DFT results

monoclinic MnSb2Te4 [C2/m], (001) surface plane, terminated by Te over Sb, Te and Mn and, on the other side, terminated by Te over Sb | r2SCAN+rVV10 | averaged surface energy E_surf 0.23 J m-2 | average isotropic surface stress (positive = tensile) 0.1 N/m